At the HSE06+D3 level, C5H8NO3PSe (P2_1/c) shows a computed smallest direct gap of 3.197 eV.
At the r2SCAN+D3(BJ) level, Mo2S2SeTe (P3m1) (-3% biaxial strain in the (0001) plane, other dimensions held) shows a mean electron effective mass of 0.50 m_e.
At the rSCAN level, Ba2AlSnP (P2_1/m) shows a computed band gap of 0.22 eV.
According to r²SCAN, K4BeAsP (R3m) has a formation energy of -0.54 eV/atom.
At the r2SCAN+SOC level, Co4AgNi (P-6m2) shows a computed band gap of 0.00 eV.
At the MACE-MPA-0 (machine-learned potential) level, SrCaPdNiAs4 (P1) (uniaxial strain ε = -0.5% along [100]) shows a volume of 20.7 Å³/atom.
At the TASK level, Rb2PbCd2Se4 (C2/m) (at a pressure of 6 GPa) shows a median energy of the optical transitions of 6.056 eV.
Experiment gives Kr (solid, Fm-3m) an electron mass of 0.5 m_e (from Wannier series of methyl iodide impurity, impurity absorption spectra). At the HLE17 level, Kr (Fm-3m) (remark: doubtful: the result may owe much to the strain of another method's geometry) shows a mean electron effective mass of 0.60 m_e.
At the r²SCAN level, RuNi6Cu (P4/mmm) shows a formation energy of 0.06 eV/atom.
At the PET-OMat-S (machine-learned potential) level, BaSr2Hg4 (Immm) shows a bulk modulus of 24 GPa.
At the PET-OMat-S (machine-learned potential) level, CdHg2Zn2Se5 (R3m) shows a volume of 27.7 Å³/atom.
At the r2SCAN-L level, MnPt6In (P4/mmm) (sheared by +5.4% between the [110] and [001] axes) shows a net magnetic moment of 0.54 μB/atom.
At the mBEEF level, Mg2PN3 (Cmc21) (+2.4% biaxial strain in the (100) plane, other dimensions held) shows a mean electron effective mass of 0.38 m_e.
At the PET-OMat-S (machine-learned potential) level, Co2AuSn (P4/mmm) (under biaxial strain of -2% in the (100) plane) shows an energy relative to the unstrained cell of 9.447 meV/atom and a mean in-plane stress, positive in tension of -5.459 GPa.
According to MS1, AgHF2 (P63/mmc) has a mean electron effective mass of 0.58 m_e.
According to HSE06, Fe7InN2 (Fm-3m) (+1.5% biaxial strain in the (001) plane, other dimensions held) (remark: doubtful) has a net magnetic moment of 1.86 μB/atom.